formula & symmetry & system & method & remark & result \\
\hline
amorphous Ga-Zn oxide (Ga:Zn = 1:2) & - & O atom (neighbours Ga at 1.93 Å (which has 3 O), Zn at 2.02 Å (4 O), Zn at 2.02 Å (4 O), Zn at 2.04 Å (4 O); 2.87 Å from the defect) at an O vacancy holding one H (charge 0; as H on metal; the missing O was bonded to 2 Ga and 1 Zn; nearest metals Zn at 1.7 Å, Ga at 2.1 Å, Ga at 2.1 Å, Ga at 3.4 Å and Zn at 3.4 Å) & HSE06 on r²SCAN geometries & not checked against measurements; a learned potential made the glass; it may ionize in a larger cell; this form is never the stable one in HSE06 & ¹⁷O isotropic hyperfine coupling constant -86.0 MHz; ¹⁷O hyperfine principal value (smallest in magnitude) -74.0 MHz; intermediate-magnitude principal value of the ¹⁷O hyperfine tensor -74.0 MHz; largest-magnitude ¹⁷O A-tensor principal component -109 MHz \\
B1 MgO & - & C_O defect, N↑ − N↓ equivalent to 1 μB at q = +3 and 2 μB at q = +2, higher-lying local minimum at q = +3 & DFT-HSE06 & it has rearranged away from the named sites; one charge is never the lowest (negative U); one vibration describes it poorly; such values missed their lab check & dimensionless Huang–Rhys coupling constant S for the defect relaxing in charge state +3 from its charge +2 geometry 62; ħω_eff, charge state q = +3, along the +3/+2 configuration coordinate 24 meV; dimensionless Huang–Rhys coupling constant S for the defect relaxing in charge state +2 from its charge +3 geometry 75; ħω_eff, charge state q = +2, along the +3/+2 configuration coordinate 29 meV; PL FWHM (0 K, electron capture, initial charge +3) 0.58 eV \\
Ge4Se3S & P-1 & Ba on Ge's site, an ordered alloy, on the 2i site with 1 S + 2 Se neighbours at a mean 2.53 Å & r²SCAN+rVV10 with HSE06 band edges & - & only stable charge state 0.00 e \\
N₂O on an initially clean (101̄0) surface of GaN & - & intact molecule, surface coverage 1.01 nm^-2 & r²SCAN+rVV10 & - & Bader charge on the adsorbate (net, positive for electron loss) -0.73 e; shift in the local vacuum level above the surface upon adsorption 0.87 eV \\